| Crystal | Symmetry | Functional | Result |
|---|---|---|---|
| In2AlNAs2 | P3m1 | HSE06 hybrid DFT | elastic constant C33 162.4 GPa; elastic constant C44 29.15 GPa; Poisson's ratio (Hill average) 0.317; Vickers hardness (empirical estimate) 4.903 GPa; longitudinal speed of sound in a polycrystal 4.757 km/s; transverse speed of sound in a polycrystal 2.465 km/s |
| CuSiSbS | R3m | DFT (PBEsol) | elastic constant C33 147.2 GPa; elastic constant C44 26.54 GPa; Poisson's ratio (Hill average) 0.281; longitudinal speed of sound in a polycrystal 4.968 km/s; transverse speed of sound in a polycrystal 2.740 km/s; elastic Debye temperature 328.0 K |
| trigonal PtCu3Ag2 | P-3m1 | DFT (PBEsol) | elastic constant C33 263.2 GPa; elastic constant C44 47.23 GPa; Poisson's ratio (Hill average) 0.340; longitudinal speed of sound in a polycrystal 4.493 km/s; transverse speed of sound in a polycrystal 2.215 km/s; elastic Debye temperature 308.0 K |
| Sr3GeN3 | R-3 | DFT (PBEsol) | elastic constant C33 105.6 GPa; elastic constant C44 42.52 GPa; Poisson's ratio (Hill average) 0.252; longitudinal speed of sound in a polycrystal 5.073 km/s; transverse speed of sound in a polycrystal 2.921 km/s; elastic Debye temperature 364.9 K |
| tetragonal Ta3Cu2 | I4/mmm | DFT (PBEsol) | elastic constant C33 304.1 GPa; elastic constant C44 81.65 GPa; Poisson's ratio (Hill average) 0.337; longitudinal speed of sound in a polycrystal 4.498 km/s; transverse speed of sound in a polycrystal 2.230 km/s; elastic Debye temperature 300.1 K |
| BaCaOSe | P63mc | DFT (PBEsol) | elastic constant C33 63.39 GPa; elastic constant C44 24.01 GPa; Poisson's ratio (Hill average) 0.332; longitudinal speed of sound in a polycrystal 4.121 km/s; transverse speed of sound in a polycrystal 2.067 km/s; elastic Debye temperature 230.9 K |
| trigonal TiZnB | P-3m1 | DFT (PBEsol) | elastic constant C33 208.3 GPa; elastic constant C44 38.78 GPa; Drude plasma energy (mean over directions) 3.436 eV; Drude plasma energy (in the basal plane) 3.879 eV; Drude plasma energy (along c) 2.304 eV; resistivity times mean free path, ρλ (mean over directions) 17.90 10⁻¹⁶ Ω m² |
| hexagonal V2Pt3Ir3 | P-6m2 | DFT (PBEsol) | elastic constant C33 567.4 GPa; elastic constant C44 122.0 GPa; Poisson's ratio (Hill average) 0.305; longitudinal speed of sound in a polycrystal 5.207 km/s; transverse speed of sound in a polycrystal 2.758 km/s; elastic Debye temperature 380.9 K |
| tetragonal Cs2K2OAt2 | I4/mmm | HSE06 hybrid DFT | elastic constant C33 15.76 GPa; elastic constant C44 1.73 GPa; Poisson's ratio (Hill average) 0.301 |
| trigonal LiBiCl6 | P312 | HSE06 hybrid DFT | elastic constant C33 30.90 GPa; elastic constant C44 0.92 GPa; Poisson's ratio (Hill average) 0.371; longitudinal speed of sound in a polycrystal 2.275 km/s; transverse speed of sound in a polycrystal 1.031 km/s; elastic Debye temperature 116.4 K |
| hexagonal Y3CuAl3Ge2 | P-62m | DFT (PBEsol) | elastic constant C33 169.7 GPa; elastic constant C44 84.62 GPa; Poisson's ratio (Hill average) 0.231; longitudinal speed of sound in a polycrystal 5.612 km/s; transverse speed of sound in a polycrystal 3.318 km/s; elastic Debye temperature 409.0 K |
| SrCaO2 | I41/amd | DFT (PBEsol) | elastic constant C33 208.6 GPa; elastic constant C44 63.21 GPa; Poisson's ratio (Hill average) 0.233; longitudinal speed of sound in a polycrystal 6.644 km/s; transverse speed of sound in a polycrystal 3.921 km/s; elastic Debye temperature 522.1 K |
| trigonal La4Sb2S3 | P-3m1 | optB88-vdW | elastic constant C33 36.01 GPa; elastic constant C44 4.08 GPa; Poisson's ratio (Hill average) 0.361 |
| hexagonal BaCuP | P-6m2 | r2SCAN meta-GGA | elastic constant C33 118.0 GPa; elastic constant C44 34.57 GPa; Poisson's ratio (Hill average) 0.233; longitudinal speed of sound in a polycrystal 4.615 km/s; transverse speed of sound in a polycrystal 2.724 km/s; elastic Debye temperature 315.0 K |
| trigonal BaSbAsO6 | P312 | DFT (PBEsol) | elastic constant C33 127.5 GPa; elastic constant C44 38.75 GPa; Poisson's ratio (Hill average) 0.301; longitudinal speed of sound in a polycrystal 5.564 km/s; transverse speed of sound in a polycrystal 2.969 km/s; elastic Debye temperature 403.1 K |
| tetragonal Sr2CuZnN | P4/mmm | HSE06 hybrid DFT | elastic constant C33 134.7 GPa; elastic constant C44 24.12 GPa; Poisson's ratio (Hill average) 0.295; longitudinal speed of sound in a polycrystal 4.261 km/s; transverse speed of sound in a polycrystal 2.298 km/s; elastic Debye temperature 272.4 K |
| hexagonal MgAg3B | P6_3/mmc | DFT (PBEsol) | elastic constant C33 144.4 GPa; elastic constant C44 62.16 GPa; Poisson's ratio (Hill average) 0.317; longitudinal speed of sound in a polycrystal 4.681 km/s; transverse speed of sound in a polycrystal 2.423 km/s; elastic Debye temperature 325.5 K |
| tetragonal cesium niobate | P4mm | DFT (PBEsol) | elastic constant C33 59.07 GPa; elastic constant C44 26.85 GPa; Poisson's ratio (Hill average) 0.305; longitudinal speed of sound in a polycrystal 4.635 km/s; transverse speed of sound in a polycrystal 2.457 km/s; elastic Debye temperature 314.0 K |
| trigonal ScGe2BiSe5 | P3m1 | rVV10 | elastic constant C33 39.42 GPa; elastic constant C44 18.04 GPa; Poisson's ratio (Hill average) 0.283 |
| rhombohedral K4SSe | R-3m | DFT (PBEsol) | elastic constant C33 30.85 GPa; elastic constant C44 10.17 GPa; Poisson's ratio (Hill average) 0.292; longitudinal speed of sound in a polycrystal 3.847 km/s; transverse speed of sound in a polycrystal 2.086 km/s; elastic Debye temperature 213.0 K |
| tetragonal Zr8Pd | I4/mmm | r2SCAN meta-GGA | elastic constant C33 130.7 GPa; elastic constant C44 29.86 GPa; Poisson's ratio (Hill average) 0.411; longitudinal speed of sound in a polycrystal 4.192 km/s; transverse speed of sound in a polycrystal 1.630 km/s; elastic Debye temperature 196.8 K |
| trigonal Al3Co2 | P-3m1 | DFT (PBEsol) | elastic constant C33 312.2 GPa; elastic constant C44 81.60 GPa; Poisson's ratio (Hill average) 0.262; longitudinal speed of sound in a polycrystal 7.285 km/s; transverse speed of sound in a polycrystal 4.138 km/s; elastic Debye temperature 577.9 K |
| tetragonal Sc3ZrSb2 | P-4m2 | DFT (PBEsol) | elastic constant C33 180.2 GPa; elastic constant C44 36.92 GPa; Drude plasma energy (mean over directions) 2.865 eV; Drude plasma energy (in the basal plane) 3.279 eV; Drude plasma energy (along c) 1.767 eV; resistivity times mean free path, ρλ (mean over directions) 18.56 10⁻¹⁶ Ω m² |
| hexagonal Sr2Cu2SiGe | P-6m2 | DFT (PBEsol) | elastic constant C33 89.71 GPa; elastic constant C44 31.96 GPa; Poisson's ratio (Hill average) 0.292; longitudinal speed of sound in a polycrystal 4.503 km/s; transverse speed of sound in a polycrystal 2.440 km/s; elastic Debye temperature 287.7 K |
| trigonal Pt2CuAl3 | P-3m1 | HSE06 hybrid DFT | elastic constant C33 314.8 GPa; elastic constant C44 58.10 GPa; Poisson's ratio (Hill average) 0.335; longitudinal speed of sound in a polycrystal 4.950 km/s; transverse speed of sound in a polycrystal 2.465 km/s; elastic Debye temperature 341.9 K |
| tetragonal CaScAs | P4/nmm | HSE06 hybrid DFT | elastic constant C33 118.7 GPa; elastic constant C44 42.66 GPa; Poisson's ratio (Hill average) 0.198; longitudinal speed of sound in a polycrystal 5.606 km/s; transverse speed of sound in a polycrystal 3.439 km/s; elastic Debye temperature 394.8 K |
| tetragonal Au2CuVTe4 | P-42m | HISS | elastic constant C33 47.21 GPa; elastic constant C44 14.98 GPa; highest zone-centre vibration of the computed cell 285.2 cm⁻¹; Poisson's ratio (Hill average) 0.271; longitudinal speed of sound in a polycrystal 2.624 km/s; transverse speed of sound in a polycrystal 1.472 km/s |
| tetragonal CaRuSn | P4/nmm | HSE06 hybrid DFT | elastic constant C33 84.54 GPa; elastic constant C44 20.12 GPa; Poisson's ratio (Hill average) 0.254; longitudinal speed of sound in a polycrystal 4.241 km/s; transverse speed of sound in a polycrystal 2.436 km/s; elastic Debye temperature 280.0 K |
| trigonal Mg2Zn4S5Te | P3 | HSE06 hybrid DFT | elastic constant C33 107.2 GPa; elastic constant C44 22.77 GPa; Poisson's ratio (Hill average) 0.319; longitudinal speed of sound in a polycrystal 5.141 km/s; transverse speed of sound in a polycrystal 2.651 km/s; elastic Debye temperature 314.3 K |
| tetragonal Al4GeSb2Te | I-42m | DFT (PBEsol) | elastic constant C33 81.00 GPa; elastic constant C44 36.62 GPa; highest zone-centre vibration of the computed cell 354.5 cm⁻¹; Poisson's ratio (Hill average) 0.273; longitudinal speed of sound in a polycrystal 4.728 km/s; transverse speed of sound in a polycrystal 2.644 km/s |
| BaInN | P4/nmm | DFT (PBEsol) | elastic constant C33 141.2 GPa; elastic constant C44 24.78 GPa; Poisson's ratio (Hill average) 0.290; longitudinal speed of sound in a polycrystal 3.720 km/s; transverse speed of sound in a polycrystal 2.021 km/s; elastic Debye temperature 235.8 K |
| tetragonal LiCuSc2S4 | I-42m | HSE12 | elastic constant C33 57.14 GPa; elastic constant C44 19.36 GPa; Poisson's ratio (Hill average) 0.371; longitudinal speed of sound in a polycrystal 5.156 km/s; transverse speed of sound in a polycrystal 2.334 km/s; elastic Debye temperature 279.9 K |